formula, symmetry, system, theory, remark, result
trigonal Bi2S4Zn, "P-3m1, #164", -, PET-OMat-S+D3(BJ) (machine-learned potential), without LO-TO splitting, highest optical phonon frequency at Γ 300 cm-1
FrRb2TaTe4, I-42m, -, HSE06, -, computed band gap Eg 2.1 eV
tetragonal SeSnTi, "P4/nmm, #129", -, PET-OMAD-S (machine-learned potential), -, B0 96 GPa
tetragonal Au5PbZn4, "P4/mmm, #123", -, PBEsol, -, formation energy from the elements -0.2 eV/atom
tetragonal Fe3Ta2Zr, "P4/mmm, #123", without spin polarization, SCAN, doubtful: it includes the strain energy of another functional's geometry, relative energy vs. the run started from ferromagnetic order 225.1 meV per Fe atom
cubic CoMnRhSi, "F-43m, #216", -3% (001) biaxial strain, WC, -, density of states within about 0.2 eV of the Fermi energy 0.539 states/eV per atom; average vF 3.412 10⁵ m/s; spin polarization P close to the Fermi level 2.77 %; max. atomic spin moment ms 3.172 Bohr magnetons
hexagonal MnPPd, "P-62m, #189", 120° spin configuration, r²SCAN, -, net magnetization 0.0 Bohr magnetons per atom
orthorhombic PbPdS, "Pca21, #29", -, r²SCAN, -, Debye temperature ΘD from the average sound velocity 235.6 K